[GGA-PBEsol] Ti2MoC2Si (space group P-6m2), neutral Ti interstitial, 48-atom cell, from the pure elements: formation enthalpy = 0.9 eV
[PET-MAD-S 1.6 (machine-learned potential)] LaRhNiSnAs (space group P4/nmm, #129), neutral point defect Bᵢ, 30-site supercell, all Δμ = 0 relative to the elemental phases: formation enthalpy = 1.1 eV